Calculated properties

crystal, space group, case, theory, density of states within about 0.4 eV of the Fermi level [states/eV per atom]
V3C2Si, "P6_3/mmc, No. 194", "Al on the Si site (Al(Si)), 1 in 8", hybrid DFT (HSE06), 0.465
Sc4PtZn2Ga, "R-3m, No. 166", "Ti on the Sc site (TiSc) (8-fold site), 1 in 16", DFT (PBEsol), 0.608
PtAl4Si, "P4/mmm, No. 123", "neutral antisite Pt on the Al sublattice (PtAl), 24-atom cell", hybrid DFT (HSE06), 0.259
Hf2TiVTa4Ge4, "Amm2, No. 38", -, DFT-LDA, 0.574